Simulation summary

K3Mg2PaO6 (space group C2/m) / r²SCAN / effective mass of electrons at an angle of 19° to the normal of the ab plane 12 m_e
Tl4Y3NpS8 (space group R-3m, No. 166) / r2SCAN+rVV10 / me* (∥ ab) 1.2 m_e / electron mass parallel to the c-axis 0.68 m_e
YGaPo2 (space group R-3m, No. 166) / r2SCAN+rVV10 / me* (∥ ab) 0.34 m_e / electron mass parallel to the c-axis 1.2 m_e
RbIn3Br4 (space group Cmmm, No. 65) / r2SCAN+rVV10 / effective electron mass in the a direction 0.25 m_e / electron mass parallel to the c-axis 0.27 m_e / electron m* (∥ b) 1.0 m_e
Fr2AgAuCl6 (space group I4/mmm) / r2SCAN+rVV10 / me* (∥ ab) 0.30 m_e
(NH4)2BeF4 (space group Pnma, No. 62) / r2SCAN+rVV10 / electron mass parallel to the c-axis 0.56 m_e / electron m* (∥ b) 0.56 m_e / effective electron mass in the a direction 0.59 m_e
Gd3CuSiS7 (space group P6_3, No. 173) / r²SCAN / me* (∥ ab) 1.4 m_e / electron mass parallel to the c-axis 0.98 m_e
C18H20MnN4O6S2 (space group P-1, No. 2) / r2SCAN+rVV10 / effective mass of electrons at an angle of 14° to the normal of the ab plane 2.8 m_e / me* at 6° from b 5.2 m_e / conduction-band effective mass 5° off the bc-plane normal 20 m_e
Mg2(O2)F5 (space group Cmmm, No. 65) / r²SCAN / effective electron mass in the a direction 2.9 m_e / electron m* (∥ b) 18 m_e
TiVO4 (space group Cmmm, No. 65) / r2SCAN+U / effective electron mass in the a direction 0.75 m_e / electron mass parallel to the c-axis 1.5 m_e
MgTiMoO6 (space group P4_2nm, No. 102) / r²SCAN / me* (∥ ab) 2.5 m_e / electron mass parallel to the c-axis 1.2 m_e
Ba5Sb3F (space group I4/mcm, No. 140) / r2SCAN+rVV10 / me* (∥ ab) 0.31 m_e / electron mass parallel to the c-axis 0.77 m_e